Calculated properties

gas-phase formation of Mo(OH)4Cl and HCl from Mo(OH)3Cl2 and H2O by protonolysis / ωB97X-D3(BJ) / length of the newly formed Mo–O bond in the first product 1.85 angstrom / Mo-O Mayer BO (bond formed, product 1) 1.06 / first product's Hirshfeld charge on molybdenum 0.92 e / distance between the newly bonded H and Cl atoms in the second product 1.28 angstrom / Mayer bond order between the newly bonded H and Cl atoms in the second product 0.99
the third transition state in the aqueous cleavage of the Mo-O bond of MoO2(OH)-OMoO2OH (a cluster model of MoO3) by HF2⁻, 3 further explicit waters, etchant at 1 mol/L, a path on which the metal first binds the new group; at this point: Mo-O breaks / B3LYP-D4/C-PCM / Mo-O bond distance (bond to the leaving group) 3.044 angstrom
the third transition state in the aqueous cleavage of the Mo-O bond of MoO2(OH)-OMoO2OH (a cluster model of MoO3) by H3PO4, 2 further explicit waters, etchant at 1 mol/L, a path on which the metal first binds the new group; at this point: Mo-O breaks / B3LYP-D4/C-PCM / Mo-O bond distance (bond to the leaving group) 3.290 angstrom / imag. freq. (abs. value) 98 cm-1